Simulation summary

Task: estimate the rigid-ion Morse (force field) result for ilmenite-type ZnTiO$_{3}$(10$\bar{1}$1) surface (4.2 Å thick) (remark: doubtful).
Answer: surface energy per unit area 0.99 J/m²

Q: What does GGA-PBEsol give for Cd$_{3}$HgS$_{4}$ (Pm$\bar{3}$m) (remark: doubtful)?
A: The extinction coefficient k at 589 nm is 0.289.

Task: estimate the PET-OMat-S (machine-learned potential) result for Li$_{2}$AlGaTeSe$_{3}$ (P1).
Answer: atomic volume 25.5 Å^3/atom

Task: estimate the r2SCAN+D3(BJ) result for the neutral point defect H$_{\mathrm{i}}$ in Ti$_{8}$AlC$_{4}$ (C2/m) (26-atom supercell, elemental reference states) (remark: doubtful: it includes the strain energy of another functional's geometry).
Answer: defect formation energy -0.63 eV

Task: estimate the LDA result for Ta substituting for Ti in TiCu2 (Fd-3m) (1 in 8) (remark: doubtful).
Answer: M$_{tot}$ per cell 11.81 μ_B

Task: estimate the r²SCAN result for TaWO$_{4}$(100) surface (Pmn2$_{1}$) (4.1 Å thick).
Answer: near-Fermi-level density of states (DOS, window half-width ≈ 0.2 eV) 0.238 states/eV per atom

Task: estimate the BEEF-vdW result for the point defect As$_{\mathrm{Ge}}$ (site 1 of 3) in ZrTiNi$_{2}$Ge$_{4}$ (P4mm) (1 of 16 replaced).
Answer: near-Fermi-level density of states (DOS, window half-width ≈ 0.4 eV) 0.687 states/eV per atom

Q: What does rev-vdW-DF2 give for the neutral point defect V$_{\mathrm{Ti}}$ in TiTaNi$_{2}$Si$_{2}$ (Amm2) (supercell size: 24 atoms)?
A: The near-Fermi-level density of states (DOS, window half-width ≈ 0.4 eV) is 0.698 states/eV per atom.

Task: estimate the HSE result for the point defect Si$_{\mathrm{Mo}}$ in BaMoO$_{4}$ (C2/c) (1 of 4 replaced).
Answer: computed max. energy gap near E$_{F}$ 3.026 eV, computed gap between the highest occupied and lowest unoccupied levels 2.074 eV, M$_{tot}$ per cell 2 μ_B and maximum spin magnetic moment on a single atom 0.484 μ_B
As measured, undoped BaMoO4 (scheelite, I41/a) has an optical gap of 4.5 eV (powder, ball-milled 5 h at 500 rpm, crystallite size 24 nm, UV-Vis absorption).

Task: estimate the r²SCAN result for the neutral point defect Pd$_{\mathrm{Ti}}$ in Ti$_{2}$PdSi$_{2}$ (P4/mbm) (30-atom supercell, elemental reference states).
Answer: defect formation energy 1.23 eV

Task: estimate the r²SCAN result for Mo2NiAl9 (P1).
Answer: near-Fermi-level density of states (DOS, window half-width ≈ 0.4 eV) 0.439 states/eV per atom

Task: estimate the r²SCAN result for the point defect As$_{\mathrm{Te}}$ (site 4 of 5) in Ge$_{6}$STe$_{5}$ (P1) (1 of 10 replaced).
Answer: substitutional energy 0.53 eV

Q: What does HSE06+D3(BJ) give for a sheet of GeBiTe3 (P-31m) (4 layers)?
A: The valence band maximum below the vacuum level is 5.26 eV.

Task: estimate the rVV10 result for TaSiTe (P4/nmm).
Answer: atomic volume 21.7 Å^3/atom

Q: What does HISS give for PdAgF$_{6}$ (P$\bar{1}$) (remark: doubtful: the average over energy may be far from the value at the Fermi level itself, and can even change the other way)?
A: The near-Fermi-level density of states (DOS, window half-width ≈ 0.4 eV) is 0.336 states/eV per atom.

Q: What does r²SCAN give for an ultrathin sheet of Ge$_{6}$SnSe$_{8}$ (R$\bar{3}$) (2-layer slab)?
A: The electron affinity is 4.76 eV.

Task: estimate the vdW-DF3-opt2 result for the (101) surface of Nb5Al3 (I4/mcm) (6.8 Å film).
Answer: E$_{vac}$ − E$_{F}$ 4.53 eV

Task: estimate the HISS result for FrAgF$_{5}$ (C2/m).
Answer: near-Fermi-level density of states (DOS, window half-width ≈ 0.2 eV) 0.059 states/eV per atom

Q: What does r²SCAN give for TlAsSe3 (P21)?
A: The a-axis length is 4.909 angstrom, the unit-cell edge length b is 8.296 angstrom and the c-axis length is 7.626 angstrom.

Task: estimate the r²SCAN result for the point defect Pb$_{\mathrm{Ge}}$ in Sc$_{4}$GeN$_{3}$ (P6$_{3}$/mmc) (1 of 6 replaced).
Answer: a-axis length 3.219 angstrom, c-axis length 24.05 angstrom, average of the 12 shortest interatomic distances from the doping site 3.099 angstrom and ΔV$_{atom}$/V$_{atom}$ 1.261 %

Task: estimate the HISS result for NiAs-type ScTe (P63/mmc).
Answer: near-Fermi-level density of states (DOS, window half-width ≈ 0.4 eV) 0.418 states/eV per atom

Q: What does MS-B86bl give for Au$_{2}$Ag$_{3}$(010) surface (Immm) (8.2 Å thick) (remark: doubtful)?
A: The near-Fermi-level density of states (DOS, window half-width ≈ 0.2 eV) is 0.262 states/eV per atom.

Q: What does GGA-PBEsol give for Rh$_{4}$Co (I4/m)?
A: The atomic volume is 13.0 Å^3/atom.

Task: estimate the r2SCAN+rVV10 result for Cu substituting for Zn in SrAu2ZnSn (I-4m2) (1 in 5) (remark: doubtful: it includes the strain energy of another functional's geometry).
Answer: substitutional energy 0.47 eV